| crystal | space group | functional | energy of mixing from TaB and NbB in the Fm-3m structure [meV/atom] |
|---|---|---|---|
| ordered Ta$_{0.25}$Nb$_{0.75}$B | Pm$\bar{3}$m, no. 221 | RPA@r²SCAN | -5.512 |
| ordered Ta$_{0.5}$Nb$_{0.5}$B | P4/mmm, no. 123 | PET-OMat-S (machine-learned potential) | -0.476 |